1. Mo$_{4}$Ta$_{5}$V (P4/mmm): r2SCAN meta-GGA (remark: metallic, and in good metals electrons carry most of the heat) K/G 2.95, longitudinal wave speed c$_{L}$ 4.76 km/s, transverse elastic wave velocity v$_{t}$ 2.30 km/s, Debye velocity 2.59 km/s, T$_{D}$ 302 K, minimal lattice thermal conductivity (k$_{min}$) 0.80 W/m·K
2. Sc2Mo4Ni3C3 (C2/c): r2SCAN meta-GGA V/N 12.9 Å3/atom
3. MoV$_{6}$W$_{5}$ (Immm): r2SCAN meta-GGA number of electrons in occupied 3d states per V atom 3.9, occupied V 3d band center relative to the Fermi level -1.60 eV, number of electrons in occupied 5d states per W atom 5.1, occupied W 5d band center relative to the Fermi level -2.18 eV, number of electrons in occupied 4d states per Mo atom 5.4, occupied Mo 4d band center relative to the Fermi level -2.13 eV
4. Ta2Nb5Pd (I4/mmm): r2SCAN meta-GGA electronic density of states N(E$_{F}$) with SO coupling 0.95 per eV per atom
5. HfRhRuZr (F$\bar{4}$3m): r2SCAN meta-GGA Hf 5d projected DOS at the Fermi level (states/eV per Hf atom) 0.58, Zr 4d projected DOS at the Fermi level (states/eV per Zr atom) 0.68, Ru 4d projected DOS at the Fermi level (states/eV per Ru atom) 0.57, Rh 4d projected DOS at the Fermi level (states/eV per Rh atom) 0.92
6. AlI$_{2}$Pd$_{5}$ (I4/mmm): r2SCAN+rVV10 lightness (L*) 79, a* -1, colour coordinate b* 7, CIELAB chroma C* 7
7. Co$_{2}$F$_{7}$Rb$_{3}$ (I4/mmm): HSE06 hybrid DFT computed electronic band gap 5.13 eV
8. Mg5ZnIn6 (Immm): r2SCAN meta-GGA zz component of the Zn electric-field-gradient tensor in its principal axis system -0.90 ×10²¹ V/m², η of the EFG at Zn 0.89, Zn quadrupolar coupling constant C$_{Q}$ (absolute value) 2.67 MHz, highest pure quadrupole resonance frequency of zinc 0.718 MHz
9. Cu$_{2}$Ge$_{2}$Ni$_{3}$ (R$\bar{3}$m): r2SCAN meta-GGA reflectance (λ = 450 nm) 44 %, reflectance (λ = 550 nm) 52 %, reflectance (λ = 633 nm) 50 %, reflectance (λ = 650 nm) 50 %
10. CsFK$_{2}$Te (P4/mmm): r2SCAN+rVV10 basal-plane hole effective mass 0.75 mₑ, hole mass parallel to the c-axis 11 mₑ
11. CeO$_{6}$RbSi$_{2}$ (C2/c): HSE06 hybrid DFT max. abs. magnetic moment per Ce atom (within atomic spheres) 0.93 Bohr magnetons
12. Fe7Ni5P4 (P1): r2SCAN meta-GGA plasma frequency 2.25 eV, Fermi velocity v$_{F}$ (rms) 2.01 ×10⁵ m/s, resistivity–mean free path product (ρλ) 24.7 ×10⁻¹⁶ Ω m², smallest intraband plasma frequency 1.86 eV, highest plasma frequency ω$_{p}$ in any direction 2.76 eV, product of bulk resistivity and mean free path (ρ$_{0λ}$) along the optimal axis 18.4 ×10⁻¹⁶ Ω m²
13. Ni$_{2}$Sc$_{2}$Sn (Immm): r2SCAN meta-GGA shear modulus G 32.8 GPa, Young's modulus 89.9 GPa, Poisson ratio 0.37, density ρ 6.33 g/cm³, hydrostatic bulk modulus 112 GPa, universal elastic anisotropy index 1.9
14. CuSr$_{2}$Zn$_{7}$ (P$\bar{4}$m2): r2SCAN meta-GGA number of electrons in occupied 3d states per Cu atom 9.9, occupied Cu 3d band center relative to the Fermi level -2.95 eV, number of electrons in occupied 3d states per Zn atom 10, occupied Zn 3d band center relative to the Fermi level -7.39 eV
15. C$_{8}$H$_{8}$CuF$_{6}$N$_{4}$Sb (P$\bar{1}$): r2SCAN+rVV10 nearest-neighbour bond length d(C–H) 1.08 Å, nearest-neighbour bond length d(C–N) 1.33 Å, nearest-neighbour bond length d(Sb–F) 1.89 Å, nearest-neighbour bond length d(Cu–N) 1.91 Å
16. uranium tetraaluminide (UAl$_{4}$) (Imma): r2SCAN meta-GGA C11 164 GPa, C12 56.5 GPa, C13 49.6 GPa, C22 147 GPa, C23 35.7 GPa, C33 189 GPa